Calculations on an O atom (bonded to 1 In and 2 Ga at 1.84 to 2.34 Å) in amorphous In-Ga-Zn oxide (In:Ga:Zn = 4:2:3) (defect-free, quenched sample 5) with r²SCAN with semicore states (remark: such values missed their lab check; a learned potential made the glass) yield a ¹⁷O C_Q of 5.43 MHz.

With HSE06 on r²SCAN geometries, we obtain for an O atom (bonded to 2 Ga and 1 Zn; 3.56 Å from the defect) at interstitial H (charge -1; as a hydroxyl; nearest metals Ga at 2.4 Å, Zn at 2.7 Å, In at 2.7 Å, In at 2.9 Å and Ga at 2.9 Å) in InGaZnO<sub>4</sub> (amorphous, low density, 4.75 g/cm³) (remark: such values missed their lab check; a learned potential made the glass; it may ionize in a larger cell; metals trap two of the electrons, and in HSE06 such forms are almost never as stable as charge +1) a ¹⁷O C_Q of 6.00 MHz.